DFT (PBEsol) predicts that the band of the antisymmetric deformation of CH3 bonded to Si (6 modes per cell) at the reacting site before the step O-SiMe3* + WF6 → O-WF5* + SiMe3F (earlier: SiMe3(NMe2) binds at O-H and loses NMe2 as HNMe2) on α-cristobalite SiO2(101) slab bearing 4.9 single silanols (≡Si-OH) per square nanometer of surface (1.6 nm² supercell) (remark: not checked against measurements) has an infrared intensity (per cell, field normal to the surface) of 12 km/mol.